{"compound": "ordered La₄Sn₀.₅Ge₂.₅", "space_group": "I-4", "method": "r2SCAN meta-GGA", "N_5d(EF) of La in states/(eV·La atom)": 0.034, "N_4f(EF) of La in states/(eV·La atom)": 0.003, "N_5s(EF) of Sn in states/(eV·Sn atom)": 0.001, "N_5p(EF) of Sn in states/(eV·Sn atom)": 0.010, "N_4s(EF) of Ge in states/(eV·Ge atom)": 0.001, "N_4p(EF) of Ge in states/(eV·Ge atom)": 0.009}
{"compound": "Ba₂IrPtSn₄", "space_group": "Amm2", "method": "r2SCAN meta-GGA", "N_5d(EF) of Ba in states/(eV·Ba atom)": 0.35, "N_5d(EF) of Ir in states/(eV·Ir atom)": 0.50, "N_5d(EF) of Pt in states/(eV·Pt atom)": 0.21, "N_5s(EF) of Sn in states/(eV·Sn atom)": 0.044, "N_5p(EF) of Sn in states/(eV·Sn atom)": 0.35}
{"compound": "Sc₃IrGa₅", "space_group": "P-62m", "method": "r2SCAN meta-GGA", "N_3d(EF) of Sc in states/(eV·Sc atom)": 0.40, "N_5d(EF) of Ir in states/(eV·Ir atom)": 0.22, "N_4s(EF) of Ga in states/(eV·Ga atom)": 0.017, "N_4p(EF) of Ga in states/(eV·Ga atom)": 0.19}
{"compound": "Nb12RhSn3", "space_group": "Pmmm", "method": "r2SCAN meta-GGA", "N_4d(EF) of Nb in states/(eV·Nb atom)": 0.95, "N_4d(EF) of Rh in states/(eV·Rh atom)": 0.47, "N_5s(EF) of Sn in states/(eV·Sn atom)": 0.020, "N_5p(EF) of Sn in states/(eV·Sn atom)": 0.18}
{"compound": "Ba3Pd3In", "space_group": "Cmcm", "method": "r2SCAN meta-GGA", "N_5d(EF) of Ba in states/(eV·Ba atom)": 0.74, "N_4d(EF) of Pd in states/(eV·Pd atom)": 0.29, "N_5s(EF) of In in states/(eV·In atom)": 0.066, "N_5p(EF) of In in states/(eV·In atom)": 1.08}
{"compound": "Ba2Zn3Ge", "space_group": "Fmmm", "method": "r2SCAN meta-GGA", "N_5d(EF) of Ba in states/(eV·Ba atom)": 0.51, "N_3d(EF) of Zn in states/(eV·Zn atom)": 0.004, "N_4s(EF) of Ge in states/(eV·Ge atom)": 0.016, "N_4p(EF) of Ge in states/(eV·Ge atom)": 0.25}
{"compound": "Hf₂ZrPt₉", "space_group": "P4/mmm", "method": "r2SCAN meta-GGA", "N_5d(EF) of Hf in states/(eV·Hf atom)": 0.033, "N_4d(EF) of Zr in states/(eV·Zr atom)": 0.046, "N_5d(EF) of Pt in states/(eV·Pt atom)": 0.019}
{"compound": "LaRh₃Pd₂", "space_group": "P6/mmm", "method": "r2SCAN meta-GGA", "N_5d(EF) of La in states/(eV·La atom)": 0.22, "N_4f(EF) of La in states/(eV·La atom)": 0.044, "N_4d(EF) of Rh in states/(eV·Rh atom)": 1.08, "N_4d(EF) of Pd in states/(eV·Pd atom)": 0.40}
{"compound": "PtInGe", "space_group": "C2/m", "method": "r2SCAN meta-GGA", "N_5d(EF) of Pt in states/(eV·Pt atom)": 0.20, "N_5s(EF) of In in states/(eV·In atom)": 0.089, "N_5p(EF) of In in states/(eV·In atom)": 0.25, "N_4s(EF) of Ge in states/(eV·Ge atom)": 0.051, "N_4p(EF) of Ge in states/(eV·Ge atom)": 0.31}
{"compound": "La2Mg3Zn2", "space_group": "C2/m", "method": "r2SCAN meta-GGA", "N_5d(EF) of La in states/(eV·La atom)": 1.05, "N_4f(EF) of La in states/(eV·La atom)": 0.11, "N_3d(EF) of Zn in states/(eV·Zn atom)": 0.009}
{"compound": "Ta₂VSe₆", "space_group": "C2/m", "method": "r²SCAN+rVV10", "N_5d(EF) of Ta in states/(eV·Ta atom)": 0.17, "N_3d(EF) of V in states/(eV·V atom)": 1.03, "N_4p(EF) of Se in states/(eV·Se atom)": 0.087}
{"compound": "Sr₂Cu₃AgP₄", "space_group": "P-4m2", "method": "r2SCAN meta-GGA", "N_4d(EF) of Sr in states/(eV·Sr atom)": 0.16, "N_3d(EF) of Cu in states/(eV·Cu atom)": 0.25, "N_4d(EF) of Ag in states/(eV·Ag atom)": 0.17, "N_3p(EF) of P in states/(eV·P atom)": 0.58}